monoclinic Nb2Ta (No. 12) | DFT (PBEsol) | a: 4.632 Å | b lattice parameter: 4.623 Å | lattice parameter c: 5.446 Å | ρ: 11.56 g/cc | mean nearest-neighbour (NN) spacing: 2.823 Å | avg. distance from Ta to its 8 NNs: 2.844 Å
trigonal In2N3Sc (No. 164), biaxial ε∥ = -0.5%, (0001) plane | PET-OMat-S+D3(BJ) (machine-learned potential) | energy relative to the unstrained structure: 0.771 meV per atom | average in-plane stress (tensile positive): -2.036 GPa
trigonal Al2In2LaY (No. 164) | DFT (PBEsol) | electronic density of states near the Fermi level (within about 0.2 eV): 0.508 states/eV per atom | G_VRH: 47.34 GPa | isotropic Young's modulus in the Voigt–Reuss–Hill (VRH) scheme: 115.6 GPa | second-order elastic constant C11: 140.5 GPa | second-order elastic constant C12: 38.98 GPa | second-order elastic constant C13: 48.75 GPa
Sb2Se3 (P21/m) | r2SCAN+rVV10 (remark: doubtful: it relaxed to a cell whose proportions differ from the given one's by over 8%) | calculated energy gap: 0.31 eV; vs experimental value: Sb2Se3 (phase not stated): band gap = 1.2 eV (direct, approximate value)
monoclinic Al2As4Ba2Ca (No. 12) | DFT (r2SCAN) | ΔEf: -1.17 eV/atom
cubic O6Ra2TaTl (No. 225) | AM05 | cell volume per atom: 15.3 Å³ per atom
rhombohedral ordered In0.25Al0.75N (No. 160) | hybrid DFT (HSE06) | calculated energy gap: 2.47 eV
Cd2Hg4STe5 (P3m1), +0.5% uniaxial strain along [1-100] | PBE0 | calculated minimum direct band gap: 0.500 eV